Task: estimate the detailed balance with unit sticking on RPBE//rev-vdW-DF2 result for NHNH adsorbed on the Ir (100) facet (remark: the same calculation in rev-vdW-DF2 missed its lab check on binding energies).
Answer: log10(k_d/s⁻¹) for desorption at 200 °C -5.1, log10(k_d/s⁻¹) for desorption at 300 °C -1.1 and log10(k_d/s⁻¹) for desorption at 400 °C 1.7

Task: estimate the RPBE on r2SCAN geometries result for an In_Si center in Ni2Si (Pnma) (chemical potentials bounded by the elemental phases or spontaneous vacancy formation, competing compounds not considered) (remark: not checked against measurements).
Answer: solution energy of In under Ni-rich conditions, relative to bulk In 0.30 eV and solution energy of In under Si-rich conditions, relative to bulk In 1.84 eV

Task: estimate the ωB97M-V/SMD//B3LYP-D4 result for the intermediate in the aqueous cleavage of the Ti-N bond of Ti(OH)3-NH2 (a cluster model of the oxidised surface of a nitride of Ti) by H3PO4 (3 further explicit waters, etchant at 1 mol/L, a path on which the metal first binds the new group; at this point: with the bond whole and a new group other than water on the metal).
Answer: WBI of the Ti–N bond to the leaving group 0.35, central Ti atomic charge (IAO) 1.49 e and partial charge on the leaving nitrogen from intrinsic atomic orbital analysis -0.79 e

Task: estimate the HSE result for the B_Si–O_N complex in sinoite (Si2N2O) (charge -1, spin 1/2, about C1 symmetry, nucleus: Si with 1 O at 1.65 Å and 3 N at 1.69 to 1.75 Å, 3.07 Å from the atom with the most spin) (remark: this charge is never the stable one; the isotropic part lacks core polarization).
Answer: isotropic hyperfine constant a(²⁹Si) -179 MHz and anisotropic ²⁹Si hyperfine constant b (A∥ = a + 2b) -6.49 MHz